Calculated properties

Sc4FeCo3 (space group I4/mmm, #139), (100) surface, thickness t = 10.8 Å by PBEsol -> surface energy per unit area 2.0 J/m²
MgCdZnSe3 (space group Imm2), (010) surface, 8.3 Å film by r²SCAN -> surface energy per unit area 0.4 J/m²
ScZrZn2 (space group Fm-3m), (110) surface, 9.3 Å film by PET-MAD-S 1.6 (machine-learned potential) -> surface energy per unit area 1.6 J/m²
Sr2Pt2GaAl (space group Ibam, #72), (110) surface, thickness t = 11.4 Å by r²SCAN+SOC (remark: doubtful: it includes the strain energy of another functional's geometry) -> surface energy per unit area 0.9 J/m²
Ir4Ni (space group I4/m, #87), (100) surface, thickness t = 6.0 Å by PET-OMat-S (machine-learned potential) -> surface energy per unit area 3.1 J/m²
Rb2CuCl2Br2 (space group Cmce, #64), (110) surface, thickness t = 9.8 Å by LAK (remark: doubtful: it includes the strain energy of another functional's geometry) -> surface energy per unit area 0.2 J/m²
CrTiSiN (space group R3m, #160), (11-20) surface, thickness t = 5.8 Å by HISS (remark: doubtful: it includes the strain energy of another functional's geometry) -> surface energy per unit area 1.3 J/m²
TaNbMoP3 (space group Amm2, #38), (010) surface, thickness t = 6.5 Å by PET-MAD-S 1.6 (machine-learned potential) (remark: doubtful: the cells may differ in a second way, such as a distortion that only some of them made, so their differences needn't come from the stated change) -> surface energy per unit area 2.3 J/m²
RbLiBr2 (space group Immm), (100) surface, 4.3 Å film by PBEsol -> surface energy per unit area 0.2 J/m²
W5Mo (space group P4/mmm, #123), (110) surface, thickness t = 8.9 Å by EAM (force field) -> surface energy per unit area 2.5 J/m²
NbNiSi (space group Pnma, #62), (001) surface, thickness t = 14.0 Å by PET-OMat-S (machine-learned potential) -> surface energy per unit area 2.5 J/m²
Pt2Cu (space group Pnma, #62), (001) surface, thickness t = 4.1 Å by MEAM (force field) -> surface energy per unit area 1.6 J/m²
GdScSb (space group P4/nmm, #129), (001) surface, thickness t = 8.2 Å by PBEsol -> surface energy per unit area 0.8 J/m²
Sc5PtAu4 (space group P4/mmm, #123), (110) surface, thickness t = 7.1 Å by PET-OMat-S (machine-learned potential) -> surface energy per unit area 1.1 J/m²
SrCoNiP2 (space group I-4m2, #119), (100) surface, thickness t = 7.6 Å by PBEsol -> surface energy per unit area 1.1 J/m²
Ti4Mo3 (space group C2/m, #12), (110) surface, thickness t = 8.0 Å by r²SCAN+SOC (remark: doubtful: it includes the strain energy of another functional's geometry) -> surface energy per unit area 2.3 J/m²